DFT results

tetragonal CsRbK₂Ge₉ (space group I4mm) by r2SCANh → calculated bandgap 1.96 eV